Calculated properties

When a Si dangling bond (backed by three Si, a model of the Pb1 centre) near the interface of SiO2 on Si(001) (0.6 Å into the Si from interface 2, total charge 0, reaction: Si-H + H2S → Si-SH + H2) is calculated with r2SCAN + harmonic transition-state theory (remark: one path at one site in one model; only H's modes are counted; no tunnelling; not checked against measurements), the kinetic isotope effect on the reverse rate, hydrogen over deuterium (at 125 °C) is 2.7 and the kinetic isotope effect on the reverse rate, hydrogen over deuterium (at 400 °C) is 2.3.